Calculated properties

We ran PBE+D3(BJ) on NbWTe4 (No. 8) and found that its density of states N(E) averaged over approximately EF ± 0.2 eV is 0.520 states/eV per atom.
We ran DFT (LDA) on SnPtSe4 (No. 10) (remark: doubtful) and found that its density of states N(E) averaged over approximately EF ± 0.2 eV is 0.121 states/eV per atom.
We ran DFT-PBEsol on L12 Fe3Pd and found that its density of states N(E) averaged over approximately EF ± 0.2 eV is 1.159 states/eV per atom, its Fermi velocity averaged over the Fermi surface is 3.038 10⁵ m/s, its spin polarization around the Fermi energy is -72.69 % and its highest spin magnetic moment among all atomic sites is 2.728 Bohr magnetons.
We ran DFT-PBE on the (1 0 0) face of Cu2As (No. 129) (5.6 Å thick film) and found that its density of states N(E) averaged over approximately EF ± 0.2 eV is 0.505 states/eV per atom.
When the (100) surface of WGeSi (I4mm) (11.4 Å film) is calculated with optB86b-vdW, the density of states N(E) averaged over approximately EF ± 0.2 eV is 0.528 states/eV per atom.
We ran r2SCAN+rVV10 on the (0 0 1) face of NaCl-type CrTe (11.4 Å thick film) and found that its density of states N(E) averaged over approximately EF ± 0.2 eV is 0.468 states/eV per atom, its spin polarization around the Fermi energy is 100 % and its highest spin magnetic moment among all atomic sites is 4.018 Bohr magnetons.
When an isolated sheet of PtPI (No. 156) (2-layer stack) is calculated with PW91, the density of states N(E) averaged over approximately EF ± 0.2 eV is 0.426 states/eV per atom.
When the (0 0 1) face of rock-salt InN (No. 225) (11.8 Å thick film) is calculated with PW91, the density of states N(E) averaged over approximately EF ± 0.2 eV is 0.091 states/eV per atom.
When the (10-10) surface of NiAs-type CrSb (P63/mmc) (7.0 Å film) is calculated with DFT-PBE, the density of states N(E) averaged over approximately EF ± 0.2 eV is 0.428 states/eV per atom, the spin polarization around the Fermi energy is 66.44 % and the highest spin magnetic moment among all atomic sites is 3.039 Bohr magnetons.
When SnSTe (No. 156) is calculated with rev-vdW-DF2, the density of states N(E) averaged over approximately EF ± 0.2 eV is 0.377 states/eV per atom.
When the (110) surface of Co2Pd (I4/mmm) (7.4 Å film) is calculated with DFT-PBEsol, the density of states N(E) averaged over approximately EF ± 0.2 eV is 1.085 states/eV per atom, the spin polarization around the Fermi energy is -69.67 % and the highest spin magnetic moment among all atomic sites is 1.898 Bohr magnetons.
We ran DFT-PBEsol on the (0 0 1) face of YGe3 (No. 63) (3.9 Å thick film) and found that its density of states N(E) averaged over approximately EF ± 0.2 eV is 0.383 states/eV per atom.
When Co2AgCu (No. 8) is calculated with DFT-PBEsol, the density of states N(E) averaged over approximately EF ± 0.2 eV is 0.899 states/eV per atom, the Fermi velocity averaged over the Fermi surface is 2.935 10⁵ m/s, the spin polarization around the Fermi energy is -62.93 % and the highest spin magnetic moment among all atomic sites is 1.655 Bohr magnetons.
When the (110) surface of Li (Fm-3m) (10.7 Å film) is calculated with DFT-PBEsol, the density of states N(E) averaged over approximately EF ± 0.2 eV is 0.529 states/eV per atom.
We ran DFT-r2SCAN on the (10-10) face of alpha-Ta2C (10.7 Å thick film) and found that its density of states N(E) averaged over approximately EF ± 0.2 eV is 0.560 states/eV per atom.
When PdAu (No. 166) is calculated with DFT-PBE, the density of states N(E) averaged over approximately EF ± 0.2 eV is 0.631 states/eV per atom and the Fermi velocity averaged over the Fermi surface is 5.248 10⁵ m/s.